DFT results

Mo(CO)* → Mo* + CO* on the Mo(111) surface
functional: rev-vdW-DF2
remark: this method puts whole depositions too far uphill
surface reaction energy ΔE, each adsorbate in its own cell: -0.26 eV

organosilicate glass (SiCOH) with one methyl group to each Si (modelled as Si22C22O33H66), reaction Si-O + NH3 → Si-NH2 + H-O of one molecule with one Si-O bond, at one 1.63 Å bond picked as typical, with the attacked Si bonded to 3 O and 1 C, and the leaving O to 2 Si at an angle of 148° to the bond
functional: rev-vdW-DF2 on r2SCAN+rVV10 geometries
remark: the same calculation in r2SCAN+rVV10 missed its lab check on reaction energies; the glass is a bond-switching model
reaction energy ΔE referenced to the isolated molecule and the bare glass, negative if favorable: 0.58 eV

CHNH$_2$* dissociation to CHNH* + H* on Si-terminated IrSi(011) (cell axes ordered b < a < c)
functional: r2SCAN+rVV10//rev-vdW-DF2
remark: not checked against measurements
surface reaction energy ΔE, each adsorbate in its own cell: -0.45 eV

reaction MoO2Br2* + SiCl3* → MoO2Br* + SiBrCl3* on Si-terminated hexagonal MoSi2(10-11)
functional: r2SCAN+rVV10//rev-vdW-DF2
remark: this method puts whole depositions too far uphill
surface reaction energy ΔE, each adsorbate in its own cell: 0.45 eV

surface reaction hfac(ads) + HCOOH(ads) → Hhfac(ads) + HCOO(ads) on Ir(211), Hhfac: hexafluoroacetylacetone (enol), hfac: hexafluoroacetylacetonate
functional: optB88-vdW//rev-vdW-DF2
remark: not checked against measurements
surface reaction energy ΔE, each adsorbate in its own cell: -0.79 eV

CH$_2$C(CH$_2$)NCCH$_2$(a) → CH$_2$C(CH$_2$)N(a) + CH$_2$C(a), θ-CuAl$_2$(001), Al termination
functional: r2SCAN+rVV10//rev-vdW-DF2
remark: not checked against measurements; the surface itself rearranges
surface reaction energy ΔE, each adsorbate in its own cell: -0.71 eV

the reaction Al(CH3)2F* → Al(CH3)F* + CH3* on Al/Ni-terminated NiAl(110)
functional: r2SCAN+rVV10//rev-vdW-DF2
remark: this method puts whole depositions too far uphill
surface reaction energy ΔE, each adsorbate in its own cell: -0.14 eV

H/Si(001)-(2×1) with ε∥ = +1.5%, reaction H* + H* → H2(g) (recombinative desorption; both atoms leave one Si atom) with both atoms from the first of two neighbouring top atoms that aren't dimerised (SiH-H and SiH-H), lateral cell area of 2.44 nm²
functional: HSE06-D3(BJ)//r2SCAN+rVV10
remark: not checked against measurements
reaction energy to the separated products: 1.79 eV
reaction energy ΔE before by-product desorption, products adsorbed: 1.85 eV

Rh(C$_2$H$_4$)(PF$_3$)$_2$* → Rh(PF$_3$)$_2$* + C$_2$H$_4$* on Rh(111)
functional: rev-vdW-DF2
remark: this method puts whole depositions too far uphill
surface reaction energy ΔE, each adsorbate in its own cell: -0.01 eV

otherwise H-covered Ge(001)-2×1, reaction Br* + H* → HBr(g) (recombinative desorption) at the two atoms of one dimer (Ge-Br and Ge-H), 2.56 nm² cell
functional: r2SCAN+rVV10
remark: not checked against measurements
reaction energy to the separated products: 2.30 eV
reaction energy ΔE before by-product desorption, products adsorbed: 1.95 eV
product desorption energy: 0.35 eV

clean (0001) facet of Ru, reaction SiMe2Cl2 → SiC2H6* + Cl* + Cl* (in which further bonds part too; SiMe2Cl2 = dichlorodimethylsilane), slab cell with a surface area of 1.01 nm²
functional: RPBE//r2SCAN+rVV10
remark: not checked against measurements; other bonds change too
adsorbed-product state energy with respect to the isolated reactants (with annealing of the surface): -1.15 eV

Al(N(CH$_3$)$_2$)2* + TiBr$_4$* → Al(N(CH$_3$)$_2$)2Br* + TiBr$_3$* on the Al-terminated γ-TiAl(110) surface
functional: r2SCAN+rVV10//rev-vdW-DF2
remark: this method puts whole depositions too far uphill; the energy of spin polarization is rev-vdW-DF2's; the slab's lower magnetic state isn't used
surface reaction energy ΔE, each adsorbate in its own cell: 0.03 eV